First-principles data

Calculations on a Si atom (in Cl4Si2; bonded to 2 Cl and Si, and to O of the surface; one of 2 alike) of reacted Si2Cl6 (split into Cl4Si2 (on Cu and O) and 2 × Cl (on Cu)) on clean Cu$_2$O(111) slab (adsorbed at a surface density of 0.81 × 10¹⁴ per cm²) with HSE06 ΔSCF on r²SCAN+rVV10 geometries (remark: its lab check passed, but had no case like this; another termination may be more stable; the surface is metastable, as it has a lower form; other products may be lower; less sure, as electrons probably drifted into a level that the hole pulls down) yield a Si 2p3/2 core-level binding energy (CLBE, from the surface's pre-adsorption vacuum level, aligned to one measured peak) of 107.28 eV.
With LAK ΔSCF on r²SCAN geometries, we obtain for a Hf atom (bonded to 6 O at 2.01 to 2.23 Å; 2.1 Å from the defect's centre; 3.1 Å into the orthorhombic Hf0.5Zr0.5O2 from the electrode's outer plane that the polarization points away from) at an O vacancy (1.4 Å outside the electrode's outer plane that the polarization points away from) in a stack of W(001)/Hf$_{0.5}$Zr$_{0.5}$O$_2$ (orthorhombic)/W(001) + 6.0 O/nm² (remark: atoms' shifts narrowly missed their lab check; one small model of the interface; the stack has a lower, rebuilt form; atoms move off their sites; the defect has rebonded away from its first site; the frozen core made Hf's shifts 21% too large in test molecules) an E$_B$(Hf 4f, with defect) − E$_B$(Hf 4f, same atom without defect) of -0.23 eV.
With hybrid DFT (HSE06), we obtain for N on O's site next to a vacancy of O in ZrSiO4 (I41/amd) (charge 0, spin 1/2, about Cs symmetry, nucleus: O with 1 Si at 1.63 Å and 2 Zr at 2.16 to 2.24 Å, 3.54 Å from the atom with the most spin, mean of 2 alike) (remark: this charge is never the stable one) a p-orbital spin population in the atom's PAW sphere of 0.010 electrons.
With RPBE//r²SCAN+rVV10, we obtain for the removal of one surface atom as NH3(g) on β-Si3N4(10-10) with 4.5 NH2 and 4.5 NH per nm², after adsorbing 4.5 HCl per nm² (1.32 nm² cell) (remark: not checked against measurements; an upper bound) an energy required for removal at the least strongly held site found, any ligands being taken from the surface of 1.16 eV.
With LAK on r²SCAN geometries, we obtain for Sn-doped InAlP$_2$ (P-4m2, 1.4×10²¹ cm⁻³, 12.5% of Al sites substituted) (ordered alloy, neutral dopants in a periodic supercell, undoped r2SCAN lattice parameters, without SOC) (remark: not checked against measurements) a tin character of the conduction band edge of 5.7 % and an E$_c$(minority spin) − E$_c$(majority spin) of 0.028 eV.
With ωB97M-V/C-PCM//B3LYP-D4, we obtain for the aqueous cleavage of the Si-H bond of Si(CH3)3-H (a cluster model of hydrogen-rich SiC or SiCO) by HF2⁻ (3 further explicit waters, etchant at 1 mol/L, direct path with no adduct) (remark: this method missed its lab check; the change with temperature is unreliable) a decadic logarithm of the Eyring–Polanyi rate per bond in s⁻¹ at 80 °C with etchant at 1 mol dm⁻³ of -3.5.
Calculations on an In atom (bonded to 5 O; 3.28 Å from the defect) at interstitial H (charge -1; as H on metal; nearest metals Zn at 1.9 Å, In at 2.0 Å, Zn at 2.1 Å, Zn at 2.8 Å and In at 3.3 Å) in amorphous In-Zn oxide (In:Zn = 2:1) with HSE06 on r²SCAN geometries (remark: such values missed their lab check, which had only other elements; a learned potential made the glass; usually not the lowest form at this charge) yield an indium-115 quadrupolar coupling C_Q of -134 MHz.
With r²SCAN+rVV10, we obtain for the reaction Si* + 4 CF3COOH(g) → Si vacancy holding 4 H + Si(CF3COO)4(g) at a top Si atom (originally bonded to 4 O) on amorphous SiO$_2$ bearing 1.4 free OH groups per nm² (lateral cell area of 1.45 nm²) (remark: this method missed its lab check on which materials etch; a state may be metastable; another Si also takes a fifth neighbour, which the equation doesn't show; one patch of a glass that a learned potential made; the site is in a strained three-membered ring; the surface is metastable, as it has a lower form) an overall reaction energy, normalised to the number of atoms removed of -1.53 eV.